optPBE-vdW predicts that S substituting for Cl (site 3 of 3) in a sheet of VNICl3 (8.33% S) has a total spin magnetic moment of the cell of 1 μB and a largest atomic spin magnetic moment of 0.336 μB. DD-r2SCANH predicts that the F_S defect (next to 2 Hf) in orthorhombic Sr2HfS4 (Pbam, orthorhombic) (sublattice concentration 1/16) (remark: doubtful) has a total spin magnetic moment of the cell of 1 μB. PBEsol+D3(BJ) predicts that the Bi_Sn defect in monoclinic Zn2SnSiO6 (C2, monoclinic) (sublattice concentration 1/4) has a total spin magnetic moment of the cell of 1 μB and a largest atomic spin magnetic moment of 0.205 μB. rVV10 gives the neutral Mo_Se defect (site 1 of 2) in hexagonal Mo2SSe2Te (P-6m2, hexagonal) (calculated in a cell of 36 atoms) (remark: doubtful: the moment doesn't fit the electron count, so bands are partly filled on this k-mesh) a total spin magnetic moment of the cell of 1.134 μB and a largest atomic spin magnetic moment of 0.577 μB. r2SCAN predicts that the neutral V_Zn defect (site 3 of 6) in trigonal CdZn3S3Te (P3m1, trigonal) (calculated in a cell of 48 atoms) (remark: doubtful) has a total spin magnetic moment of the cell of 0.126 μB and a largest atomic spin magnetic moment of 0.039 μB. r2SCAN+rVV10 gives Bi substituting for Sn in cotunnite-type SnCl2 (Pnma) (12.5% Bi) a total spin magnetic moment of the cell of 0.999 μB and a largest atomic spin magnetic moment of 0.418 μB. r2SCAN gives the Sb_S defect (next to 3 In and 1 Mg) in rhombohedral MgMnIn4S8 (R3m, rhombohedral) (sublattice concentration 1/16) (remark: not the ground state; doubtful) a total spin magnetic moment of the cell of 9.082 μB. HSE06 predicts that the Br_Te defect (next to 1 Bi and 5 Sb) in a sheet of BiSb3Se4Te2 (sublattice concentration 1/4) (remark: doubtful) has a total spin magnetic moment of the cell of 0.000 μB and a largest atomic spin magnetic moment of 0.000 μB. PBEsol gives the Be_Si defect (site 2 of 2) in coesite (silicon(IV) oxide) (sublattice concentration 1/8) a total spin magnetic moment of the cell of 2 μB and a largest atomic spin magnetic moment of 0.349 μB. r2SCAN+D3(BJ) predicts that the Cd_Ta defect in 6H-Ba4Ta2O9 (P6_3/m, hexagonal) (sublattice concentration 1/4) has a total spin magnetic moment of the cell of 3 μB and a largest atomic spin magnetic moment of 0.611 μB. r2SCAN predicts that As substituting for S (next to 1 Mn and 2 Ni) in a sheet of MnNiS4 (1 in 24) (remark: doubtful: the moment doesn't fit the electron count, so bands are partly filled on this k-mesh) has a total spin magnetic moment of the cell of 17.32 μB and a largest atomic spin magnetic moment of 3.089 μB. r2SCAN predicts that the neutral V_N defect in cubic Cs2LiCoC6N6 (Fm-3m, cubic) (calculated in a cell of 32 atoms) has a total spin magnetic moment of the cell of 1 μB and a largest atomic spin magnetic moment of 0.525 μB.